With WC, we obtain for monoclinic Ba1 Ca1 Li1 Mg1 Zn2 (Pm) (remark: doubtful: it includes the strain energy of another functional's geometry) a mixing enthalpy with respect to Amm2 BaCaMg₂Zn₂ and Amm2 BaCaLi₂Zn₂ of -3.000 meV atom⁻¹.